Calculated properties

At the r2SCAN+U level, Cr2VO7 (P63) shows a calculated Eg (Li-filled) of 0.70 eV.
According to r2SCAN+U, NiCrO4 (Cmcm) (element: Li) has a calculated Eg (Li-filled) of 0.58 eV.
According to r2SCAN+U, CoVO4 (Cmcm) (element: Li) has a calculated Eg (Li-filled) of 2.78 eV.
At the DFT (r2SCAN) level, MgFeF6 (P42nm) (element: Li) shows a calculated Eg (Li-filled) of 2.93 eV.
According to r2SCAN+U, CaFeF6 (P-1) (element: Li) has a calculated Eg (Li-filled) of 4.07 eV.
According to r2SCAN+U, CuCr2O7 (P1) (element: Li) has a calculated Eg (Li-filled) of 0.67 eV.
According to r2SCAN+U, NiCoF6 (R-3) (element: Li) has a calculated Eg (Li-filled) of 1.95 eV.
At the r2SCAN+U level, ramsdellite MnO2 (Pnma) (element: Li) shows a calculated Eg (Li-filled) of 1.20 eV.
According to r2SCAN+U, ZnCrF7 (Imma) (element: Li) has a calculated Eg (Li-filled) of 1.23 eV.
According to r2SCAN+U, alpha-V2O5 (Pmmn) (element: Li) has a calculated Eg (Li-filled) of 1.50 eV.
According to r2SCAN+U, LiMn(CO3)2 (P-1) (element: Li) has a calculated Eg (Li-filled) of 4.42 eV.
According to DFT (r2SCAN), YCu5O8Cl (Immm) (element: Li) has a calculated Eg (Li-filled) of 0.00 eV.
At the DFT (r2SCAN) level, LiTi2V2O6 (C2/m) (element: Li) shows a calculated Eg (Li-filled) of 0.33 eV.
According to r2SCAN+U, MnV2O7 (C2) (element: Li) has a calculated Eg (Li-filled) of 1.77 eV.
According to r2SCAN+U, ScCrVO7 (P1) (element: Li) has a calculated Eg (Li-filled) of 0.79 eV.
At the DFT (r2SCAN) level, copper selenate (CuSeO4) (Cmcm) shows a calculated Eg (Li-filled) of 0.82 eV.
At the DFT (r2SCAN) level, CuNiO(PO4) (C2/m) (element: Li) shows a calculated Eg (Li-filled) of 0.06 eV.